bare m-HfO₂(001) surface, surface Hf atom (bonded to 6 O, and to O of the adsorbate; 1.2 Å below the adsorbate-free surface's top heavy atom) beside intact adsorbed HCOOH, surface concentration Γ = 0.95 nm⁻² by HSE06 ΔSCF on r²SCAN+rVV10 geometries (remark: its lab check passed, but had no case like this; the surface is metastable, as it has a lower form; at best metastable, as a reacted form is lower; a bond of the surface opens; less sure for a transition metal in a compound) -> Hf 4f7/2 binding energy shift relative to the substrate peak 0.14 eV
hydroxylated α-Al₂O₃(0001) (15.3 bridging OH/nm²), Hf atom (in a molecule with no bond to the surface; bonded to 4 O) of intact adsorbed Hf(OtBu)4, surface concentration Γ = 0.73 nm⁻² by PBEsol ΔSCF on r²SCAN+rVV10 geometries (remark: not checked against measurements; less sure for a transition metal in a compound) -> core-level Hf 4f7/2 binding-energy shift (relative to Hf bonded to 4 O in gaseous Hf(OtBu)4) -0.54 eV
hydroxylated monoclinic ZrO2(-111), with 4.5 bridging OH per nm², Hf atom (bonded to 4 F, and to 2 O of the surface) of intact adsorbed HfF4, coverage 0.75 per nm² by HSE06 ΔSCF on r²SCAN+rVV10 geometries (remark: not checked against measurements; a bond of the surface opens; less sure for a transition metal in a compound) -> Hf 4f7/2 XPS peak shift in binding energy, referenced to Hf with 4 bonded F neighbours in HfF₄ vapour -3.13 eV
Cl/Si₀.₅Ge₀.₅(100)-(2×1) with two Cl per dimer, one on each atom, Hf atom (bonded to 4 N, and to Cl of the surface) of intact adsorbed Hf(NMe2)4, surface concentration Γ = 0.82 nm⁻² by PBEsol ΔSCF on r²SCAN+rVV10 geometries (remark: not checked against measurements; one random arrangement of the alloy; at best metastable, as a reacted form is lower; less sure for a transition metal in a compound) -> Hf 4f7/2 chemical shift ΔEB relative to Hf with 4 N nearest neighbours in Hf(NMe2)4 vapour 0.83 eV
clean (111) surface of aluminum, Hf atom (bonded to 3 N and 5 C) of intact adsorbed HfCp(NMe2)3, surface concentration Γ = 0.91 nm⁻² by RPBE ΔSCF on r²SCAN+rVV10 geometries (remark: not checked against measurements; the hole is probably overscreened in this small cell; a charge-transfer final state, so the main line may lie higher; less sure for a transition metal in a compound) -> core-level Hf 4f7/2 binding-energy shift (relative to Hf bonded to 3 N and 5 C in gaseous HfCp(NMe2)3, after adding the adsorbate-free surface's work function) 0.09 eV